Calculated properties

Task: estimate the ωB97M-V//ωB97X-D3(BJ) result for gaseous Co(O)H2 (name: dihydridooxocobalt) (remark: not checked against measurements; the double hybrid and the other functionals disagree; a species has a lower, rearranged form; the neutral has a lower form).
Answer: electron affinity at the fixed neutral geometry 1.90 eV

Task: estimate the ωB97M-V/SMD//B3LYP-D4 with no outer waters result for the aqueous conversion of [In(C4H5NO4)(H2O)4]⁺ (capped trigonal prismatic, singlet, ligand bound by 1 amine N and 2 carboxyl O) to [In(C4H5NO4)(H2O)3]⁺ (octahedral, singlet, ligand bound by 1 amine N and 2 carboxyl O) (balanced by liquid water; ligand, in any protonation state: iminodiacetate) (remark: not checked against measurements).
Answer: ΔG°(25 °C) -3.0 kJ mol⁻¹

Q: What does r²SCAN + T-matrix and Boltzmann transport give for the point defect Sc_Ga in ZnInGaO₄ (R3m, no. 160) (ordered model, q = 0, defect density 1e20 cm⁻³, orientational average) (remark: this method missed its lab check; the real, disordered material conducts heat much less well)?
A: The κ_lat at 300 K with the defects modeled as pure mass disorder is 24.5 W/m·K and the κL (300 K, defect IFC perturbation only) is 24.2 W/m·K.

Task: estimate the ωB97M(2)//ωB97M-V result for the gas-phase reaction MoHI3 → MoI2 + HI (remark: not checked against measurements; the products need a change of spin).
Answer: one-step enthalpic barrier at 298 K 249.3 kJ mol⁻¹

Q: What does RPBE give for a single W adatom on TiN(111), with a full layer of O in the places of the next N (remark: the same calculation in r2SCAN+rVV10 missed its lab check on metal adatoms; an idealized termination)?
A: The adsorption energy relative to the free atom (negative = bound) is -3.529 eV.

Task: estimate the rev-vdW-DF2 result for the band of the O-H stretch of weakly hydrogen-bonded OH bonded to Si (3 modes per cell) at the reacting site before the step O-H* + Hf(OMe)4 → O-Hf(OMe)3* + MeOH on hydroxylated α-cristobalite SiO₂(101) (single silanols, 4.9 OH/nm²) (lateral cell size 1.6 nm²).
Answer: average bond length for the stretching mode 0.981 Å

Task: estimate the transition-state theory on rev-vdW-DF2//r²SCAN+rVV10 result for the reaction Si2H6(g) + H* → SiH3* + SiH4(g) (exchange with a surface group; the molecule's Si atom gives one of its own H atoms to the leaving group, and takes the surface's) at a surface Si atom on H-terminated Si(001)-(2×1) (2.36 nm² slab cell) (remark: not checked against measurements).
Answer: lg(r/s⁻¹) per free surface site, gas → TS, 1 Torr, 400 °C -8.6, lg(r/s⁻¹) per free surface site, gas → TS, 1 Torr, 600 °C -6.0, lg(r/s⁻¹) per free surface site, gas → TS, 1 Torr, 800 °C -4.3, lg(r/s⁻¹) per free surface site, gas → TS, 1 Torr, 1000 °C -3.2, log10 k (s⁻¹) for barrier crossing from the adsorbed state, 400 °C -0.3 and log10 k (s⁻¹) for barrier crossing from the adsorbed state, 600 °C 2.7

Task: estimate the ωB97M-V//ωB97X-D3(BJ) result for the gas-phase dissociative ionization e⁻ + InCl2(NMe2) → InCl2 + NMe2⁺ + 2 e⁻ (remark: not checked against measurements; a ground state's spin is unsure; the ion is taken intact, though it has a lower isomer).
Answer: thermodynamic threshold (T = 0 K) 11.19 eV

Q: What does RPBE//rev-vdW-DF2 give for the CN(a) → C(a) + N(a) step on a TaSi₂(101̄2) slab with Si termination (remark: the surface itself rearranges)?
A: The barrier height from the adsorbed reactant to the transition state is 0.92 eV.

Task: estimate the PBE0-D3(BJ)/SMD//B3LYP-D4 result for aqueous Ge–H oxidation of GeF₃-H with H₂O₂ as the oxidant (1 M etchant, +3 explicit H2O, multi-step oxidation) (remark: this method missed its lab check; in ωB97M-V/SMD it lies below a neighboring minimum, so is no barrier from that side).
Answer: ΔG of TS2 vs. separated reactants (H transfer, 25 °C) 36.7 kJ mol⁻¹

Q: What does r²SCAN + Landauer transport give for C impurity at the fcc Cu Σ9 (221)[11̄0] symmetric tilt GB (at interstitial sites, 5.21 atoms nm⁻² of solute) (remark: this method missed its lab check on pure metals' clean boundaries)?
A: The excess specific resistance relative to the clean boundary is 0.26 fΩ m², the resistance-area product is 0.508 fΩ m², the average electron reflection coefficient is 36.6 % and the Landauer G/A is 0.7213 ×10¹⁵ S/m².

Task: estimate the r²SCAN+rVV10 result for a surface Zn atom (bonded to 4 O; 1.2 Å below the adsorbate-free surface's top heavy atom; one of 3 alike) beside reacted SiCl4 (split into Cl3Si (on O) and Cl (on Zn)) on hydroxyl-covered wurtzite-type ZnO(0001) bearing 5.6 bridge-bonded OH groups per square nanometer (areal coverage of 0.92 per square nanometer) (remark: the slab has an unscreened polarization field; other products may be lower).
Answer: shortest Zn–O bond length 1.97 Å and longest Zn–O bond length 2.11 Å

Task: estimate the r²SCAN+rVV10//rev-vdW-DF2 result for the reaction Mo(CH2CHCH2)Cp(CO)2* → MoCp(CO)2* + CH2CHCH2* on Mo(321) (remark: this method puts whole depositions too far uphill).
Answer: surface reaction energy ΔE, each adsorbate in its own cell -1.23 eV

Q: What does r²SCAN+rVV10 give for Al ad-cluster of 4 atoms on Ru(0001) (most favorable lying-down configuration)?
A: The smallest Al-Al separation within the cluster is 2.70 Å, the shortest bond length to surface Ru is 2.46 Å, the Q_Bader of the cluster is 4.42 e, the net Hirshfeld spin moment of the cluster is 0.0 μB and the cluster adhesion energy referenced to the unrelaxed gas-phase cluster in its supported shape (positive means bound) is 12.96 eV.

Q: What does a collision-limit estimate on ωB97M-V//PBE0-D3(BJ) give for the gas-phase reaction SnMe(OH)3 → Sn(OH)3 + Me (remark: not checked against measurements)?
A: The log10 k∞ (s⁻¹), upper bound, 200 °C is -13.4, the log10 k∞ (s⁻¹), upper bound, 300 °C is -7.9 and the log10 k∞ (s⁻¹), upper bound, 400 °C is -4.0.

Q: What does transition-state theory on rev-vdW-DF2//r²SCAN+rVV10 give for the reaction [C5H14NSi]* + MoO2Cl2 → Cl* + [C5H14NSi]MoO2Cl* at a full inhibitor layer of (dimethylamino)trimethylsilane (bound by SiMe3(NMe2) → SiC5H14N* + ½ H2; 1.8 per nm²) on bare Pt(111) surface (cell footprint 1.67 nm², gas pressure set to 10 Pa) (remark: not checked against measurements; from a constrained structure, not a true saddle; the product can fall back, so it assumes a further step that takes 1 s; the top may be a constrained point on the way into the layer; with estimated vibrations)?
A: The lg(r_net / s⁻¹) per site, competing pathways excluded, T = 250 °C is -8.9, the lg(r_net / s⁻¹) per site, competing pathways excluded, T = 400 °C is -9.8 and the lg(r_net / s⁻¹) per site, competing pathways excluded, T = 550 °C is -10.4.

Task: estimate the transition-state theory on optB88-vdW//r²SCAN+rVV10 result for tetrakis(dimethylamido)hafnium adsorbed on a full inhibitor layer of butanethiol (bound by BuSH + OH* → C4H9S* + H2O; 3.1 per nm²), less one molecule per cell, on amorphous Ta2O5 with 4.7 OH per nm² (1.27 nm² cell) (remark: not checked against measurements; one patch of a glass that a learned potential made; the slab has a lower form; with estimated vibrations).
Answer: activation energy for molecular desorption from the Arrhenius equation at 250 °C 1.51 eV, log10 of the molecular desorption rate constant in s⁻¹ at 150 °C 5.8, log10 of the molecular desorption rate constant in s⁻¹ at 250 °C 9.2 and log10 of the molecular desorption rate constant in s⁻¹ at 350 °C 11.6

Q: What does r²SCAN+rVV10 give for zinc-blende-type ZnO alloyed with Cd at a cation fraction of 50% (no applied stress, one SQS realization with cell contents Zn₂₄Cd₂₄O₄₈)?
A: The CN_eff(Zn) is 4.0, the average bond length of Zn is 1.975 Å, the CN_eff(Cd) is 4.0, the average bond length of Cd is 2.181 Å, the CN_eff(O) is 3.7 and the average bond length of O is 2.051 Å.

Task: estimate the DFT (r2SCAN) result for the Σ59 (553)[1-10] symmetric tilt grain boundary in fcc Rh.
Answer: minimum Rh-Rh distance 2.47 Å

Q: What does LAK on r²SCAN+rVV10 geometries give for 2H-WS₂:P (P63/mmc, [P] = 7.7×10²⁰ cm⁻³, 2.08% of S sites) (bulk layered compound, periodic impurities in the neutral charge state, lattice vectors from r2SCAN+rVV10 before doping, SOC off) (remark: the same calculation in HSE06 missed its lab check)?
A: The theoretical Eg(doped) − Eg(undoped), taken between host-like band edges is -0.077 eV.

Q: What does DD-r²SCAN give for the point defect As_Ga in GaN (spin magnetic moments of 0 and 1 μB in charge states +2 and +1, respectively) (remark: one charge is never the lowest (negative U))?
A: The mass-weighted structural difference ΔQ = (Σ mi ΔR_i²)^½ between charge states +2 and +1 is 2.21 amu^½ Å and the maximum displacement of any atom between the q = +2 and q = +1 geometries is 0.39 Å.

Task: estimate the RPBE//PBE0-D3(BJ) result for the gas-phase reaction Zn(iPr-amd)(C2H5) → Zn(CH3CH(CH3)NC(CH3)NH)(C2H5) + CH3CHCH2 (iPr-amd: N,N'-diisopropylacetamidinate) (remark: not checked against measurements).
Answer: enthalpy change for the reaction at 298 K 33.3 kJ mol⁻¹

Task: estimate the r²SCAN-D4/SMD//B3LYP-D4 result for Hf–O bond cleavage in Hf(OH)₃-OHf(OH)₃ (a cluster model of HfO₂) by HF₂⁻ in aqueous solution (1 further explicit water, etchant at 1 mol/L, a path on which the metal first binds the new group) (remark: this method missed its lab check; includes the metal's uptake of water; the metal may hold too few waters; with so few waters the separated reactants lie too high, so the etchant seems too reactive; forms with a further bridge, which can be much lower, were left out).
Answer: TS4 Gibbs energy ΔG referenced to the separate reactants at 25 °C (Hf–O bond rupture) -82.0 kJ mol⁻¹ and Gibbs energy ΔG of the post-reactive complex relative to the reactants at infinite separation (25 °C) -92.7 kJ mol⁻¹

Task: estimate the hybrid DFT (HSE06) result for H at an interstitial site in amorphous Ga-Zn oxide (Ga:Zn = 1:2 at. ratio) (O of the OH group coordinated to 1 Ga + 2 Zn, avg. of 6 sites, εF at CBM, vs. 1/2 H₂) (remark: a learned potential made the glass; not checked against measurements).
Answer: E_f (q = +1) -0.26 eV

Q: What does DFT (r2SCAN) give for the Vac_O–Hᵢ pair in m-ZrO₂ (charge 0, at a 3-fold site of O, C1 symmetry, atom: the defect's H, with 3 Zr and 2 O as neighbours) (remark: the H fills the vacancy)?
A: The Einstein frequency along the stiffest axis (all other atoms fixed) is 1377 cm^-1, the middle principal Einstein frequency of the atom with the rest of the lattice held fixed is 1088 cm^-1 and the single-atom vibrational frequency in the softest direction with all other atoms frozen is 598 cm^-1.

Task: estimate the LAK on r²SCAN geometries result for an O atom (bonded to 3 Ga at 1.89 to 1.93 Å) in amorphous Ga2O3 (defect-free, quenched sample 3) (remark: such values missed their lab check; a learned potential made the glass).
Answer: ¹⁷O NMR quadrupolar coupling parameter C_Q 5.77 MHz

Task: estimate the HSE06 on r²SCAN+rVV10 geometries result for aluminum-substituted HfO₂ in the polar oIII phase (Pca2_1, 12.5 cat.% dopant aggregated on neighboring cation sites, compensated by V_O on 3.12% of the O sublattice) (mechanically free, Hf₂₈Al₄O₆₂ cell, lowest of the unconstrained pathways found for reversing the polarization of 32 formula units).
Answer: theoretical bandgap energy (at the transition state) 5.06 eV

Task: estimate the CCSD(T)//ωB97X-D3(BJ) result for the gas-phase formation of SiF₃OCHO and HF from SiF₄ and HCOOH by protonolysis (remark: the same calculation in ωB97M-V missed its lab check on activation energies).
Answer: ΔH‡(298 K) relative to separated reactants on the singlet surface 56.6 kJ mol⁻¹

Task: estimate the r²SCAN + transition-state theory with a kT/h prefactor result for a near-interface oxygen vacancy in the a-Al₂O₃/ZnO(112̄0) stack (2.3 Å into the ZnO from interface 1, total charge +1, reaction: H in the O vacancy → the vacancy + H on a nearby anion) (remark: one path at one site in one model; not checked against measurements).
Answer: base-10 logarithm of the zero-point-corrected forward rate in s⁻¹ at 125 °C -5.8 and base-10 logarithm of the zero-point-corrected forward rate in s⁻¹ at 400 °C 2.1

Task: estimate the HSE06 on r²SCAN geometries result for a Ga atom (bonded to 4 O; 3.06 Å from the defect) at an O vacancy holding one H (charge -1; as H on metal; the missing O was bonded to 1 In and 2 Zn; nearest metals Zn at 1.9 Å, Zn at 1.9 Å, In at 2.5 Å, Zn at 3.0 Å and Ga at 3.1 Å) in amorphous In-Ga-Zn-O (In:Ga:Zn = 1:1:4) (remark: such values missed their lab check; a learned potential made the glass; metals trap two of the electrons, and in HSE06 such forms are almost never as stable as charge +1; includes a lasting rearrangement of the glass).
Answer: C_Q (e²qQ/h) of ⁷¹Ga 22.7 MHz

Task: estimate the r²SCAN+rVV10 result for Pca2_1 ZrO₂:(Y,Sc) with 6.25% Y and 6.25% Sc on the cation sublattice and 3.12% charge-compensating V_O on the O sublattice (stress-free, one Zr₂₈Y₂Sc₂O₆₂ SQS, homogeneous ferroelectric reversal along the tetragonal-mediated path) (remark: not checked against measurements; a more distorted form of the stress-free polar phase is lower; the tetragonal structure is distorted; the reversed state isn't stable).
Answer: barrier height to the tetragonal (t) phase 19.2 meV per formula unit

Task: estimate the r²SCAN+rVV10//rev-vdW-DF2 result for CH₃CH(CH₃)CH₃ on the γ-TiAl(110) surface terminated by Al (remark: the same calculation in rev-vdW-DF2 missed its lab check; the slab's lower magnetic state isn't used).
Answer: adsorption energy, with more negative values meaning stronger binding -0.31 eV and E_f (vs. CH₄(g), H₂(g)) 1.84 eV